Calculated properties

tetragonal titanium trialuminide (I4/mmm), isolated 0.64 nm thick (001) slab, D022 structure, 3 atomic layers, both faces Al-terminated by PBEsol on rescaled r2SCAN geometries (remark: this method missed its lab check on elements' work functions) → work function 4.31 eV
adlayer of CN on the Si termination of Mo5Si3(110), A = 1.01 nm² by rev-vdW-DF2 → work function at a coverage of 1.0 per nm² 5.27 eV, average QTAIM (Bader) charge per adsorbate at 1.0 nm⁻² -0.79 e, work function at a coverage of 3.0 per nm² 5.87 eV, average QTAIM (Bader) charge per adsorbate at 3.0 nm⁻² -0.75 e, work function at a coverage of 5.0 per nm² 7.18 eV, average QTAIM (Bader) charge per adsorbate at 5.0 nm⁻² -0.75 e
cubic nickel disilicide (Fm-3m), isolated 0.62 nm thick (111) slab, 6-atomic-layer slab, Si-terminated on both sides, unrelaxed spacing of 0.78 Å to the subsurface Ni layer by DFT-r2SCAN (remark: this method missed its lab check on elements' work functions) → work function 4.61 eV
pseudomorphic Pd on 1L-WSe2, overlayer coverage Θ = 1 monolayer by r2SCAN+rVV10 → work function Φ 4.75 eV, shortest adlayer–Se(substrate) interatomic distance, first adlayer 2.56 Å, average Bader charge of the first-layer atoms 0.01 e, unsigned Hirshfeld spin moment per atom in the outermost layer 0.00 μ_B, top-layer ε_d relative to E_F -1.81 eV
pseudomorphic Rh on monolayer h-BN, 2 atomic layers by r2SCAN+rVV10 → work function Φ 5.29 eV, shortest adlayer–N(substrate) interatomic distance, first adlayer 3.19 Å, average Bader charge of the first-layer atoms 0.00 e, unsigned Hirshfeld spin moment per atom in the outermost layer 0.00 μ_B, top-layer ε_d relative to E_F -2.34 eV
one Ti atom on free-standing graphene with a trivacancy, where it lands, in a periodic sheet of 69 atoms by r2SCAN+rVV10 → work function on the adatom side of the sheet 4.35 eV
pseudomorphic Rh/V(100), 2 atomic layers by r2SCAN+rVV10 (remark: the slab's magnetism may be an artefact) → work function Φ 4.66 eV, minimum interatomic distance between the first monolayer and substrate V 2.53 Å, average Bader charge of the first-layer atoms -0.66 e, unsigned Hirshfeld spin moment per atom in the outermost layer 1.28 μ_B, top-layer ε_d relative to E_F -1.59 eV
cubic copper (Fm-3m), isolated 3.92 nm thick (111) slab, thickness of 19 atomic planes by PBEsol on rescaled r2SCAN geometries (remark: this method missed its lab check on elements' work functions) → work function 4.93 eV